Simulation summary

When trigonal W4S3Se5 (P3m1, No. 156) is calculated with PBE+D3(BJ), the enthalpy of formation is -0.7 eV atom⁻¹. We ran revPBE on orthorhombic Ta2TiC3 (Immm, No. 71) and found that its N(E) within ~0.2 eV of E_F is 0.307 states/eV per atom. When tetragonal Mn4Co4CN (P4/mmm, No. 123) (under 1.5 GPa pressure) is calculated with r²SCAN (remark: doubtful), the mean atomic volume is 11 Å^3/atom. When rhombohedral GaAl4PAs4 (R3m, No. 160) (+1% (0001) biaxial strain) is calculated with GFN1-xTB (tight binding), the total energy per atom referenced to zero strain is 1.779 meV/atom and the mean biaxial stress (tension positive) is 1.280 GPa. When orthorhombic Cd2MgZnS2Se2 (Fmm2, No. 42) is calculated with PBE0@PBE, the theoretical E_g is 2.8 eV. When a sheet of CaH2O2 (+1.5% biaxial strain in its plane) is calculated with r²SCAN, the valence band maximum below the vacuum level is 5.2 eV. When monoclinic In3Se2S (Cm, No. 8) is calculated with PBE+D3(BJ), the enthalpy of formation is -0.5 eV atom⁻¹. Experiment gives MgO (Fm-3m) a band gap of 7.83 eV. When wurtzite MgO (P6_3mc, No. 186) is calculated with HSE06@PBE, the theoretical E_g is 5.0 eV. When orthorhombic RbTaO3 (Amm2, No. 38) is calculated with PBE, the unit-cell parameter a is 4.047 Å, the lattice parameter b is 5.814 Å, the lattice parameter c is 5.831 Å, the crystallographic density D_x is 7.611 g/cm3, the mean nearest-neighbor separation is 2.126 Å and the shortest interatomic distance involving Ta is 1.920 Å. When Ti2RuNiSi2 (P21/m) is calculated with PET-OMat-S (machine-learned potential), the shear modulus (VRH average) is 76.40 GPa and the modulus of elasticity (Hill average) is 200.1 GPa. We ran PBEsol on TiSiO4 (F-43m) and found that its minimum optical phonon frequency ω_min at the Γ point (imaginary modes negative) is 18.80 1/cm and its relative permittivity ε_r (electronic contribution, averaged over directions) is 2.597. We ran PET-OMAD-S+D3(BJ) (machine-learned potential) on rhombohedral Sc3InN4 (R-3m, No. 166) (uniaxially strained by -4.5% along [0001]) and found that its mean atomic volume is 11 Å^3/atom. We ran r²SCAN on CsCl-type RuSi (Pm-3m, No. 221) and found that its mean atomic volume is 12 Å^3/atom. When orthorhombic HfSi3C2Ge2 (Pmm2, No. 25) is calculated with r²SCAN, the N(E) within ~0.2 eV of E_F is 0.320 states/eV per atom. We ran BLYP on Fe2CoPd5 (P4/mmm) (-1.5% biaxial strain in the (100) plane) and found that its total magnetic moment per atom is 1.2 μB per atom. When orthorhombic InGaS2 (Pmn2_1, No. 31) is calculated with LDA, the mean atomic volume is 21 Å^3/atom.